According to EAM (force field), PtCu$_3$Al$_4$ intermetallic [P4/mmm] (remark: doubtful: it relaxed to a cell whose proportions differ from the given one's by over 8%; without LO-TO splitting) has a highest zone-center phonon of 305 cm-1.
According to WC, InGa4AlP6 [P3m1] has a calculated smallest direct gap of 0.911 eV.
At the DFT (PBE) level, SiAs$_2$CSe$_5$ [P3m1] (remark: doubtful) shows a density of states within about 0.2 eV of the Fermi level of 0.251 states/eV per atom.
At the r2SCAN meta-GGA level, ordered Sn$_{0.5}$GeSi$_{1.5}$N$_4$ [C2] shows a volume of 11.0 Å³/atom.
At the MACE-MPA-0+D3(BJ) (machine-learned potential) level, NaAg$_2$PS$_4$ [P$\bar{4}$2$_1$m] shows a volume of 22.2 Å³/atom.
According to DFT-LDA, ordered Sn$_{0.5}$Ge$_{0.5}$ [I$\bar{4}$m2] has a volume of 22.0 Å³/atom.
According to DFT (PBEsol), ordered Ga$_{0.5}$Al$_{0.5}$N [Pmn2$_1$] has a lattice constant a of 3.146 Å, a lattice constant b of 5.447 Å, a lattice constant c of 5.093 Å, a density of 4.745 g/cm³, a mean distance to the nearest neighbour of 1.902 Å and a shortest distance from N to its first shell of neighbours of 1.886 Å.
According to PBE+D3(BJ), β-TeO$_3$ (P = 5 GPa) has a calculated smallest direct gap of 0.516 eV.